crystal	system	theory	remark	result
reaction Mo((CH3)3CN)2(N(CH3)2)2* + O* → Mo((CH3)3CN)2(CH3NCH2)(N(CH3)2)* + OH* on Mo(110)	-	rev-vdW-DF2	this method puts whole depositions too far uphill	reaction energy (each species adsorbed separately) 0.22 eV
CF₃CHO(ads) → CF₃CO(ads) + H(ads) on the Ir(111) surface	-	rev-vdW-DF2	not checked against measurements	reaction energy (each species adsorbed separately) -0.53 eV
reaction Ru(EtCp)(dmpd)* + O* → Ru(EtCp)* + CH3C(CH2)CHC(CH2)(CH3)O* on Ru(10-15)	dmpd: 2,4-dimethylpentadienyl	optB88-vdW//rev-vdW-DF2	this method puts whole depositions too far uphill	reaction energy (each species adsorbed separately) -0.47 eV
reaction Rh(Me-amd)(CO)2* + O* → Rh(Me-amd)(CO)* + CO2* on Rh(111)	Me-amd: N,N'-dimethylacetamidinate	optB88-vdW//rev-vdW-DF2	this method puts whole depositions too far uphill	reaction energy (each species adsorbed separately) 0.40 eV
amorphous SiO₂ with 4.1 OH/nm²	reaction O-H* + Mo(cht)(CO)3 → O-Mo(CO)3(cht·H)* (Mo(cht)(CO)3 = tricarbonyl(cycloheptatriene)molybdenum) at a full inhibitor layer of bis(dimethylamino)dimethylsilane (bound by SiMe2(NMe2)2 + H* → SiC4H12N* + C2H7N; 2.1 per nm²), less one molecule per cell,, supercell area of 1.45 nm²	HSE06-D3(BJ)//r2SCAN+rVV10	not checked against measurements; one patch of a glass that a learned potential made; the reference layer relaxed to a lower form; the slab has a lower form	reaction energy (from the separated reactants to the adsorbed products) -0.22 eV
amorphous Si₃N₄ surface with 4.3 F atoms and 4.3 NH groups per nm²	reaction MoCl5 → MoCl4* + Cl* (opening one of the surface's Si-N bonds), supercell area of 1.16 nm²	r2SCAN+rVV10	not checked against measurements; its edge-sharing tetrahedra may be unusually reactive; one patch of a glass that a learned potential made; the slab has a lower form	reaction energy (from the separated reactants to the adsorbed products) -0.86 eV
reaction cyclo[CH2CH2CH2CH2CH]* → cyclo[CH2CH2CH2CHCH]* + H* on Si-terminated hexagonal MoSi2(10-11)	-	RPBE//rev-vdW-DF2	not checked against measurements	reaction energy (each species adsorbed separately) -0.11 eV
Mo(NH₂)Br₄* → MoBr₄* + NH₂* on the Mo/N-terminated β-Mo₂N(001) surface	-	rev-vdW-DF2	this method puts whole depositions too far uphill	reaction energy (each species adsorbed separately) -0.35 eV